Simulation summary

monoclinic Br3F5 in Cm, monoclinic by diffusion Monte Carlo on cohesion (with LDA's fixed nodes, against r²SCAN+rVV10) => diffusion Monte Carlo correction to the cohesive energy -0.24 eV/atom
monoclinic calcium copper oxide Ca2Cu2O5 in C2/c, monoclinic by DFT (r2SCAN) => density ρ 4.04 g/cm^3, energy of cohesion 4.75 eV/atom
TiTa2W2B4C3 in P-6m2, (10-15) surface by DFT-PBEsol => surface energy per unit area 3.66 J/m²
tetragonal silver lead oxide Ag2Pb2O3 in I4/mmm, tetragonal by r²SCAN+rVV10 => net magnetic moment μ 0.00 μB per atom
monoclinic NiN2O2F4 in C2/m, monoclinic by r²SCAN+rVV10 => theoretical VBM–CBM gap 0.62 eV
cubic Nb-V-Ga compound NbV4Ga3 in Im-3m, cubic by DFT (r2SCAN) => modulus of rigidity (G) 50 GPa, elastic modulus 134 GPa
Y3TiPd12 in Im-3m, (111) surface by DFT (r2SCAN) => work function 4.20 eV
orthorhombic lanthanum tantalum oxynitride in Pna2_1, orthorhombic, (112) face by DFT (r2SCAN) => surface energy per unit area 1.69 J/m²
monoclinic Tl3In2O5(OH)5 in Pm, monoclinic, (11-5) face by r²SCAN+rVV10 => surface energy per unit area 0.96 J/m²
cubic potassium barium antimonide KBaSb in F-43m, cubic by the relaxation of a second structure type (r²SCAN) => change in DFT band gap on transformation to the ZrBeSi-type structure -0.90 eV, relative volume change on going to the ZrBeSi-type phase -16.3 %
monoclinic calcium molybdenum oxide Ca3MoO5 in P2_1/c, monoclinic by DFT (r2SCAN) => E_f -2.81 eV/atom
triclinic Fe2Re4O16(O2)·12H2O in P-1, triclinic by r²SCAN+rVV10 => incompressibility 17 GPa
rhombohedral Ti-Mo-Fe compound Ti3MoFe8 in R3m, rhombohedral, (11-23) face by DFT (r2SCAN) => surface energy per unit area 2.68 J/m²
monoclinic SrGe2VO6 in C2, monoclinic by G₀W₀@HSE06 => minimum direct quasiparticle gap within a single spin channel (G_0W_0, HSE06 starting point) 3.34 eV, CBM spin splitting ΔE_CBM (G₀W₀/HSE06) 0.59 eV, bandgap from single-shot GW on top of HSE06 3.28 eV, splitting between majority- and minority-spin valence band edges in HSE06-based G0W0 0.18 eV
BeAlVO4 in Pnma by r²SCAN+U => E_f -3.00 eV/atom
ZrNbGe in I4/mmm by DFT (r2SCAN) => incompressibility 152 GPa
orthorhombic silicon nitride in Pnma, orthorhombic by DFT (r2SCAN) => modulus of rigidity (G) 174 GPa, elastic modulus 432 GPa [experiment: Si3N4 (phase not stated): Young's modulus 320 GPa (ceramic, dense); Si3N4 (β, P63/m): shear modulus 123 GPa]
cubic lithium hafnium manganese hydride LiHfMnH6 in F-43m, cubic, (211) face, NM calculation by DFT (r2SCAN) (remark: may be polar) => surface energy per unit area 1.62 J/m²
monoclinic chromium tin oxide Cr2SnO5 in Cc, monoclinic by r²SCAN+U+rVV10 => largest atomic magnetic moment 2.39 μ_B, magnetization 0.00 T, energy of the lowest non-ferromagnetic order relative to the ferromagnetic state -10 meV per magnetic atom
rhombohedral iron scandium oxide FeSc3O6 in R3, rhombohedral by r²SCAN+U => net magnetic moment μ 0.00 μB per atom
tetragonal Ti-Mo-Al compound TiMoAl6 in P4/mmm, tetragonal by DFT (r2SCAN) => E_f -0.40 eV/atom
Fe3N2S in Cmc21 by DFT (r2SCAN) => density ρ 4.81 g/cm^3, energy above the convex hull of competing phases 62 meV atom⁻¹, energy of cohesion 4.64 eV/atom
monoclinic NdTh2Sb3Te in Cc, monoclinic, (111) face by r²SCAN+rVV10 => surface energy per unit area 1.05 J/m²
tetragonal thorium sesquiselenide in P4_2/nmc, tetragonal, (001) face by DFT (r2SCAN) => surface energy per unit area 0.55 J/m²